First-principles data

| crystal | system | theory | remark | largest opening diameter after removal of the most weakly bound molecule [angstrom] | fractional surface coverage by the molecules' van der Waals spheres | maximum pinhole diameter [angstrom] | average adsorbate height above the surface (to the top atom of each molecule) [angstrom] |
|---|---|---|---|---|---|---|---|
| clean Ru(0001) | full inhibitor layer of thiophene (bound by thiophene → C4H4S*), 1.57 nm² surface unit cell, packing density 2.5 molecules/nm² | r2SCAN+rVV10 | a denser layer of further products may form | 3.6 | 0.80 | 3.0 | 2.9 |